HSE06 on r2SCAN geometries gives an In atom (bonded to 5 O at 2.05 to 2.13 Å) in amorphous In-Ga-Zn oxide (In:Ga:Zn = 1:1:2) (defect-free, quenched sample 5) (remark: such values missed their lab check, which had only other elements; a learned potential made the glass) a nuclear quadrupole interaction constant C_Q(¹¹⁵In) of -198 MHz.
PBE0-D3(BJ)/SMD//B3LYP-D4 predicts that Ge–Ge bond rupture on HF2⁻ attack in aqueous medium (germanium represented by the cluster Ge(GeH3)2F–GeH3) (3 extra explicit H2O, [etchant] = 1 M, direct, adduct-free alternative to the lowest pathway found) (remark: this method missed its lab check; ωB97M-V's barriers for Ge and SiGe are far above those from measured etch rates) has an effective activation Gibbs energy at 25 °C (maximum rise above the lowest preceding minimum, reactants included) of 145.3 kJ mol⁻¹.
r2SCAN+rVV10 gives wurtzite Al0.75Sc0.25N doped with 16.7% Gd on the cation sites (single-domain, fully relaxed Al28Sc12Gd8N48 supercell, one special quasi-random structure) a clamped-ion piezoelectric stress constant e33 of -0.55 C/m2, an e33 − e33^(0), with e33^(0) the clamped-ion term of 2.89 C/m2 and a C33 (clamped-ion) of 341 GPa.
r2SCAN+rVV10//rev-vdW-DF2 gives atomic hydrogen adsorbed on the Rh(111) surface at a cyclopentadienyl precoverage of 2.5 nm⁻² (periodic surface cell of 1.57 square nanometres) (remark: the same calculation in rev-vdW-DF2 missed its lab check on clean surfaces; the slab's lower magnetic state isn't used; the clean surface's cell may differ in width) an adsorption energy relative to that on the clean surface (positive = destabilized) of 0.07 eV.
r2SCAN meta-GGA gives the hcp Ru(0001) / 7 B atoms per nm² / hcp Ru(0001) junction (listed from the bottom up, close-packed rows parallel) (remark: an idealized interface) a Q_Bader/A of the B of -0.7 e/nm².
scalar-relativistic MP2 predicts that an isolated system of one neutral zinc atom and one neutral rhodium atom (lowest potential curve found, separated-atom asymptote set to zero) (remark: not checked against measurements) has an interaction energy ΔE_int at 2.2 Å of -1.366 eV.
ωB97M-V/C-PCM//B3LYP-D4 with no outer waters predicts that the aqueous equilibrium [WO3(OH)]⁻ + HF + H2O ⇌ [WO2F(OH)2(H2O)]⁻ (remark: not checked against measurements, and ωB97M-V/SMD's mean absolute error on binding constants is 8.1 log units) has a log Keq at 25 °C of 8.1.
r2SCAN meta-GGA gives F at an interstitial site in amorphous In-Ga-Zn oxide (In:Ga:Zn = 4:2:3 at. ratio) (site of a three-coordinate fluoride anion at charge -1, F bound to two Zn atoms at 2.01 and 2.46 Å and one In at 2.35 Å, Fermi energy at the conduction band edge, with respect to ½F2) (remark: a learned potential made the glass; not checked against measurements; one site in one model) a formation energy in charge state -1 of -2.62 eV.
r2SCAN with HSE06 band edges predicts that Ga-site As in monoclinic Ga2O3 (Wyckoff position 4i, 6-fold coordinated by O at 2.00 Å on average, Δμi = 0 for all elements (elemental references)) (remark: not checked against measurements) has a formation energy for EF in the middle of the band gap of 2.29 eV and an energetically most favorable charge state, Fermi level halfway between VBM and CBM of 2 e.
HSE06 hybrid DFT predicts that O-site vacancy in amorphous quaternary In–Ga–Zn–O, In:Ga:Zn = 1:4:1 (Δμ = 0 relative to ½O2, EF = CBM, sample 5 with 174 atoms) (remark: a learned potential made the glass; not checked against measurements) has an E_form (q = +2, most stable site) of 2.62 eV and an E_form (q = 0, most stable site) of 2.03 eV.
r2SCAN meta-GGA predicts that Ti on the Si site at the Σ11 (113)[1-10] symmetric tilt grain boundary in fluorite CoSi2 (replacing silicon 2.4 Å from the grain-boundary plane, one solute atom for every 0.94 nm²) (remark: not checked against measurements) has a ΔE_seg from a substitutional site in bulk CoSi2 (negative = attractive) of -0.49 eV.
HSE06 hybrid DFT predicts that O-site Se in InGaZnO4 (space group P2/m, No. 10) (Ga and Zn ordered in rows, charge +3, spin 1/2, on the O site with 1 Ga and 3 In at a mean 2.15 Å, about C1 symmetry, nucleus: O with 1 Se at 1.84 Å, 1 Ga at 1.93 Å and 1 Zn at 2.11 Å, 1.84 Å from the atom with the most spin) (remark: this charge is never the stable one) has a ¹⁷O A_iso of -2.84 MHz, a ¹⁷O dipolar hyperfine coupling T (A∥ = a_iso + 2T) of -7.70 MHz, a ¹⁷O NQCC of -7.39 MHz, an EFG asymmetry parameter η of 0.65, an integrated spin magnetization in the atom's Voronoi volume of 0.036 electrons and an integrated s spin density inside the atomic PAW sphere of 0.001 electrons.
detailed balance with unit sticking on RPBE//rev-vdW-DF2 predicts that P(CH3)3/Cu(111) (remark: the same calculation in rev-vdW-DF2 missed its lab check on binding energies) has a log10 k_des(200 °C) in s⁻¹ of 12.2, a log10 k_des(300 °C) in s⁻¹ of 12.8 and a log10 k_des(400 °C) in s⁻¹ of 13.3.
HSE06 (partly with r2SCAN force constants) + T-matrix and Boltzmann transport gives Al-site Ga in zinc blende AlP (neutral, defect concentration 1 × 10²⁰ cm⁻³) (remark: the same calculation in r2SCAN missed its lab check) a mode-averaged phonon-defect scattering rate at ν = 1 THz of 0.096 ns⁻¹, a mode-averaged phonon-defect scattering rate at ν = 1.5 THz of 0.63 ns⁻¹, a mode-averaged phonon-defect scattering rate at ν = 2 THz of 3.1 ns⁻¹, a mode-averaged phonon-defect scattering rate at ν = 3 THz of 75 ns⁻¹, a mode-averaged phonon-defect scattering rate at ν = 4 THz of 69 ns⁻¹ and a mode-averaged phonon-defect scattering rate at ν = 6 THz of 38 ns⁻¹.
r2SCAN meta-GGA gives Al-site W in corundum (Al2O3) (charge-state-specific ground-state geometry) (remark: the supercell may bias an open shell's anisotropy; not checked against measurements) a gradient of formation energy against tensile biaxial strain, (001) plane, charge +2, p-type limit (EF at VBM) of -69 meV/%, a rate of change of the formation energy with uniaxial-stress tensile strain along [100], q = +2, Fermi energy at the valence band edge, lowest value over orientations of -43 meV/% and an upper limit over orientations of the formation energy vs. tensile strain slope, uniaxial stress along [100], charge +2, Fermi energy at the valence band edge of 2 meV/%.
r2SCAN molecular dynamics predicts that the recoil ejection of HfF from the surface of fluorinated monoclinic HfO2(001), with 7.6 bridging F per nm² (kick along the outward normal to the group HfF as a whole with ligands that it shared with its neighbours, which has 4 Hf-O, 1 Hf-F and 1 F-Hf bonds to the surface and whose Hf lies 1.13 Å below the highest atom, 1.06 nm² cell at 0 K) (remark: not checked against measurements; may be off, as the trajectory didn't conserve energy well; it probably has to squeeze past another atom; the threshold for a recoil of one of its atoms alone could be quite different) has a threshold recoil energy (at which the Hf leaves as HfF2O) of 14.0 eV.
transition-state theory on optB88-vdW//r2SCAN+rVV10 predicts that the reaction O-H* + MoCp2H2 → O-MoH(C5H5)2* + H2 (MoCp2H2 = bis(cyclopentadienyl)dihydridomolybdenum) on amorphous SiO2 with 4.1×10¹⁴ OH/cm² (supercell area 1.45 nm², p_gas = 10 Pa) (remark: r2SCAN+rVV10 missed its lab check on sticking probabilities; a higher saddle may lie on the way; one patch of a glass that a learned potential made; the adsorbed and transition states count from slightly different forms of the surface; the reference surface relaxed to a lower form; the slab has a lower form; the surface rearranged as it relaxed) has a log10(net TOF / s⁻¹) at 150 °C, without competing reactions of -1.0, a log10(net TOF / s⁻¹) at 250 °C, without competing reactions of 0.9, a log10(net TOF / s⁻¹) at 350 °C, without competing reactions of 0.8 and a log10(net TOF / s⁻¹) at 450 °C, without competing reactions of 0.7.
HSE06 ΔSCF on r2SCAN geometries gives an In atom (neighbours O at 2.04, 2.14, 2.18, 2.19 and 2.20 Å; nearest metal In at 3.23 Å; 2.89 Å from the defect) at interstitial H (charge +1; as a hydroxyl; nearest metals In at 2.5 Å, In at 2.5 Å, In at 2.7 Å, In at 2.8 Å and In at 2.9 Å) in amorphous In2O3 (remark: not checked against measurements; a learned potential made the glass; without the cell's charged background, about 0.2 eV higher per unit of positive charge) an In 3d BE shift vs. mean In BE of the defect-free film of 0.59 eV.
HSE06 on r2SCAN+rVV10 geometries gives vacancy-compensated Hf-doped GaN in the layered hexagonal phase, kept flat, with 6.25% Hf and 2.08% vacancies per cation site (fully relaxed Ga44Hf3N48 supercell, one special quasi-random structure) (remark: not checked against measurements) an E_VBM − E_VBM(wurtzite), aligned at the anions of -0.41 eV and a CBM offset from the wurtzite phase with alignment at the anions of -0.03 eV.
HSE06 on r2SCAN+rVV10 geometries predicts that Lu+Ta co-substituted HfO2 with the tetragonal P42/nmc structure (cation-site fractions: 6.25% Lu, 6.25% Ta) (fully relaxed Hf28Lu2Ta2O64 supercell, one special quasi-random structure) (remark: the same calculation in r2SCAN+rVV10 missed its lab check; the tetragonal cell is distorted, and is tetragonal only on average) has an energy relative to the polar orthorhombic Pca2_1 phase of 58.1 meV per formula unit.
r2SCAN with semicore states gives an In atom (bonded to 6 O at 2.13 to 2.36 Å) in non-crystalline In–Ga–Zn oxide with [In]:[Ga]:[Zn] = 5:1:6 (quenched, defect-free, sample ID 4) (remark: such values missed their lab check, which had only other elements; a learned potential made the glass) a nuclear quadrupole interaction constant C_Q(¹¹⁵In) of 225 MHz.
r2SCAN+rVV10 predicts that a surface N atom (bonded to H and Si, and to Si of the adsorbate; 0.1 Å below the adsorbate-free surface's top heavy atom) beside the adsorbed product of the step N-H* + N-SiHCl2* → (N)2SiHCl* + HCl (earlier: SiHCl3 binds at N-H and loses Cl as HCl) on β-Si3N4(0001) slab terminated by 6.0 NH2 and 6.0 NH per square nanometer of surface (adsorption density 0.67 nm⁻²) (remark: the product may have lower forms) has a d(N–H) of 1.01 Å, a d(N–Si) of 1.72 Å and a N–Si bond length to the adsorbate of 1.72 Å.
ωB97M-V//ωB97X-D3(BJ) predicts that dissociative electron capture by gaseous WHF4 to give WHF3⁻ and atomic fluorine (remark: not checked against measurements; a ground state's spin is unsure) has a thermochemical threshold Eth(0 K) of 3.40 eV.
HSE06 on r2SCAN+rVV10 geometries predicts that wurtzite CdSe, 180° domain wall, (10-10) wall plane (zigzag-oriented inversion boundary, IDB* structure) (remark: not checked against measurements; small changes of the gap are unreliable) has a computed bandgap (of a single domain, on the supercell's k-mesh) of 1.53 eV, a computed bandgap (with the walls, on the supercell's k-mesh) of 1.57 eV, a valence band edge relative to the single-domain value of -0.01 eV and a CBM shift with respect to the single domain of 0.03 eV.
a collision-limit estimate on ωB97M(2)//PBE0-D3(BJ) gives the gas-phase reaction MoO2(NEt2)2 → MoO2(NEt2) + NEt2 (remark: not checked against measurements) a log10 k∞ (s⁻¹), upper bound, 200 °C of -15.9, a log10 k∞ (s⁻¹), upper bound, 300 °C of -9.5 and a log10 k∞ (s⁻¹), upper bound, 400 °C of -5.0.
RPBE gives the Σ3 (110) twist grain boundary in fluorite NiSi2 (remark: not checked against measurements) a γGB of 0.479 J/m^2.
PBEsol Born charges gives the cell's unreacted Si-H bonds (3, held in place) around the step Si-H* + HfCl4 → Si-HfCl3* + HCl on Si0.5Ge0.5(100)-(2×1), with one H on each dimer atom (1.2 nm² cell) (remark: not checked against measurements; one random arrangement of the alloy; the product may have lower forms; rough, from few k-points) a total integrated IR intensity of their stretching bands after the step (out-of-plane polarization) of 21 km/mol.
r2SCAN meta-GGA gives a Ga atom (bonded to 4 O; 2.88 Å from the defect) at an O vacancy holding one H (charge -1; as H on metal; the missing O was bonded to 1 In and 2 Ga; nearest metals In at 1.5 Å, Ga at 1.7 Å, Ga at 2.7 Å, Ga at 3.5 Å and In at 3.7 Å) in amorphous indium gallium oxide with an atomic In:Ga ratio of 1:1 (remark: such values missed their lab check; a learned potential made the glass; metals trap two of the electrons, and in HSE06 such forms are almost never as stable as charge +1) a ⁷¹Ga QCC (C_Q) of 31.3 MHz and an EFG asymmetry parameter η of 0.26.
PBEsol at r2SCAN's lattice predicts that a pair made of a substitutional C impurity and a Cl interstitial defect in diamond cubic Si (C1-symmetric defect with net charge +1) has a minimum C-Si bond distance at the defect in the 64-site cell with one k-point of 1.940 Å and an average Cl–Si bond length (2 bonds of the defect Cl, 64-site supercell, single k-point) of 2.169 Å.
PBE0-D3(BJ) gives gaseous Ta(NMe2)4 a total dipole moment of 0.00 D, an ε_HOMO of -3.61 eV, a computed HOMO-LUMO energy gap of 3.31 eV, a zero-point vibrational energy of 854.8 kJ mol⁻¹, a standard molar entropy S°_m(298 K) of 619 J/(mol K) and a harmonic wavenumber of the strongest infrared band of 2969 1/cm.
r2SCAN-D4/SMD//B3LYP-D4 gives the aqueous reaction CH3C(O)OOH + SiH(SiH3)3 → CH3COOH + SiH(SiH3)2(OSiH3) (undissociated molecules at 1 mol/L in pure water, no explicit solvent) (remark: checked against only a few measurements) a ΔrG(25 °C) of -458.5 kJ mol⁻¹.
r2SCAN+rVV10 predicts that antipolar orthorhombic HfO2 (space group Pbca) in which gadolinium and scandium substitute for 6.25% and 6.25% of the cations, respectively, and 3.12% of the oxygen sites are left empty to compensate (fully relaxed Hf28Gd2Sc2O62 supercell, one special quasi-random structure) (remark: not checked against measurements) has a min(apc, bpc, cpc) of 5.026 Å, an intermediate pseudocubic lattice parameter of 5.098 Å and a longest pseudocubic lattice constant of 5.226 Å.